DFT results

With ωB97X-D3(BJ), we obtain for the ligand redistribution MoH2Cl2(g) + AlH3(g) → MoH3Cl(g) + AlH2Cl(g) a Mo-H distance (new bond in the first product) of 1.68 Å, a Mo-H Mayer bond order (new bond in the first product) of 0.98, a Hirshfeld charge on the Mo in the first product of 0.55 e, a Al-Cl distance (new bond in the second product) of 2.10 Å, a Al-Cl Mayer bond order (new bond in the second product) of 1.18 and a Hirshfeld charge on the Al in the second product of 0.52 e.
Calculations on the transition state of the gas-phase insertion MoH2(EtCp)2 + SiH2 → MoH(EtCp)2(SiH3) (step 2 of the 2-step path with 2S+1 = 1) with ωB97X-D3(BJ) yield a Mo-H distance (bond that the reaction breaks) of 2.07 Å, a Mo-H Mayer bond order (bond that the reaction breaks) of 0.27, a Mo-Si distance (bond that the reaction forms) of 2.72 Å, a Mo-Si Mayer bond order (bond that the reaction forms) of 0.67, a Si-H distance (bond that the reaction forms) of 1.59 Å and a Si-H Mayer bond order (bond that the reaction forms) of 0.70.
Calculations on the gas-phase reaction MoH3Cl + H2 → MoH4 + HCl with ωB97X-D3(BJ) yield a Mo-H distance (new bond in the first product) of 1.69 Å, a Mo-H Mayer bond order (new bond in the first product) of 0.98, a Hirshfeld charge on the Mo in the first product of 0.55 e, a H-Cl distance (new bond in the second product) of 1.28 Å and a H-Cl Mayer bond order (new bond in the second product) of 0.99.